r2SCAN meta-GGA predicts that PtSe [P42/m] has a static ε$_r$ of 20.
r2SCAN and r2SCAN+rVV10 predicts that BaPRbS$_4$ [Pnma, No. 62] has a static ε$_r$ of 9.
r2SCAN+U+rVV10 and HSE06 gives monoclinic CoSeO3·H2O [P2_1/c, no. 14] a static ε$_r$ of 6.
r2SCAN meta-GGA predicts that La$_3$NOSe$_2$ [C2/m, No. 12] has a static ε$_r$ of 20.
r2SCAN meta-GGA gives B$_2$BiFO$_4$ [P3$_2$, No. 145] a static ε$_r$ of 14.
r2SCAN meta-GGA predicts that K3(SeO4)F [I4/mcm] has a static ε$_r$ of 7.
r2SCAN and r2SCAN+rVV10 predicts that BiBrSe [Pnma, No. 62] has a static ε$_r$ of 33.
r2SCAN meta-GGA predicts that CF$_2$Ho$_2$ [P$\bar{3}$m1, No. 164] has a static ε$_r$ of 26.
r2SCAN+rVV10 and PBEsol+U gives As$_2$Ba$_2$Mn [Ibam, No. 72] a static ε$_r$ of 19.
r2SCAN meta-GGA gives Rb2NaErF6 [Fm-3m] (remark: has imaginary modes) a static ε$_r$ of 10.
r2SCAN and r2SCAN+rVV10 predicts that Li2SnSe3 [Cc] has a static ε$_r$ of 8.
r2SCAN+U and HSE06 gives SrZnNi(PO4)2 [P-1] a static ε$_r$ of 9.